formula	space group	case	theory	remark	result
O4 Si1 Sn1	Pc	-	GGA-PBEsol	-	shear modulus (Hill average) 22.91 GPa; Young's modulus (Hill average) 56.31 GPa; Poisson's ratio (Hill average) 0.229; longitudinal speed of sound in a polycrystal 4.112 km/s; transverse speed of sound in a polycrystal 2.439 km/s
B33 ZrNi	-	-	GGA-PBEsol	-	density of states within about 0.2 eV of the Fermi level 0.704 states/eV per atom; mean Fermi velocity 3.106 10⁵ m/s
Cd1 S1 Se1 Zn1	P3m1	(0001) in-plane biaxial strain of +2.4%	GGA-PBE	-	strain normal to the (0001) plane -1.651 %
Ge2 Te5 V2	P-3m1	-	r²SCAN	doubtful: it includes the strain energy of another functional's geometry	energy of formation -0.21 eV per atom